formula & case & method & remark & result \\
\hline
silicon-rich hydrogenated amorphous silicon nitride (SiN:H) with 13% H (modelled as Si52N56H16) & reaction Si-N + NH3 → Si-NH2 + H-N of one molecule with one Si-N bond, at one 1.71 Å bond picked as typical, with the attacked Si bonded to 1 H and 3 N, and the leaving N to 3 Si at angles of 115° and 118° to the bond & transition-state theory on r²SCAN+rVV10 & not checked against measurements; the glass is a bond-switching model; other bonds change too; the attacked bond doesn't fully break; includes a lasting rearrangement of the glass; no tunnelling or back reaction & log10 of the rate per bond in s⁻¹ (in equilibrium with the gas at 1 bar, 400 °C) -18.5; log10 of the rate per bond in s⁻¹ (in equilibrium with the gas at 1 bar, 900 °C) -8.5 \\
hydrogenated amorphous silicon, with 10% H (modelled as H12Si108) & reaction Si-Si + H2O → Si-OH + H-Si of one molecule with one Si-Si bond, at one 2.43 Å bond picked for a low transition state and for a low product, with the attacked Si bonded to 4 Si, and the leaving Si to 4 Si at angles of 62°, 91° and 119° to the bond & transition-state theory on r²SCAN+rVV10 & not checked against measurements; a learned potential made the glass; some cells of the glass have a lower form; may be several orders of magnitude too high; the highest of 2 saddles; no tunnelling or back reaction & log10 of the rate per bond in s⁻¹ (in equilibrium with the gas at 1 bar, 25 °C) -7.0 \\
amorphous Hf2Si2O5N2 & reaction Hf-N + NH3 → Hf-NH2 + H-N of one molecule with one Hf-N bond, at one 2.33 Å bond picked as typical, with the attacked Hf bonded to 6 O and 1 N, and the leaving N to 1 Si and 3 Hf at angles of 90°, 101° and 114° to the bond & transition-state theory on r²SCAN+rVV10 & not checked against measurements; a learned potential made the glass; other bonds change too; the search is unsure in glasses with a metal; includes a lasting rearrangement of the glass; no tunnelling or back reaction & log10 of the rate per bond in s⁻¹ (in equilibrium with the gas at 1 bar, 400 °C) -9.6; log10 of the rate per bond in s⁻¹ (in equilibrium with the gas at 1 bar, 900 °C) -3.6 \\
borophosphosilicate glass (Si$_{28}$B$_{6}$P$_{4}$O$_{75}$, B:P:Si = 3:2:14) & reaction P=O + NH3 → P(NH2)-OH of one molecule with one P=O bond, at one typical double bond, 1.45 Å long, between O bonded to 1 P in all and the attacked P, whose O ligands lie at 1.45, 1.56, 1.56 and 1.58 Å & transition-state theory on r²SCAN+rVV10 & not checked against measurements; the glass is a bond-switching model; other bonds change too; may be several orders of magnitude too high; no tunnelling or back reaction & log10 of the rate per bond in s⁻¹ (in equilibrium with the gas at 1 bar, 25 °C) -19.5 \\
a-Na$_{2}$Si$_{2}$O$_{5}$ & reaction Si-O + H2O → Si-OH + H-O of one molecule with one Si-O bond, one representative bond, r = 1.58 Å, attacked atom Si (neighbors O ×4), leaving atom O (neighbors Si ×1, Na ×3, angles to the bond 92°/108°/132°) & transition-state theory on r²SCAN+rVV10 & not checked against measurements; a learned potential made the glass; other bonds change too; may be several orders of magnitude too high; the search is unsure in glasses with a metal; the attacked bond doesn't fully break; no tunnelling or back reaction & log10 of the rate per bond in s⁻¹ (in equilibrium with the gas at 1 bar, 25 °C) -11.4 \\